{"formula": "C2NbTi2", "sg": "C2/m", "xc": "r²SCAN", "density [g/cm³]": 5.72, "formation energy with respect to competing phases [meV/atom]": 55, "cohesive energy [eV per atom]": 6.99, "DOS(EF) [per eV per atom]": 0.39}
{"formula": "O5TiV2", "sg": "C2/c", "case": "element: O, face: (1 0 -1)", "xc": "r²SCAN+U", "surface oxygen vacancy formation energy [eV]": 4.33}
{"formula": "AsSe2Y3", "sg": "Immm", "xc": "r²SCAN+rVV10", "enthalpy of formation [eV per atom]": -2.03}
{"formula": "pyrochlore Ge2Ho2O7", "xc": "r²SCAN", "remark": "4f moments left out", "magnetization M [Bohr magnetons per atom]": 0.00}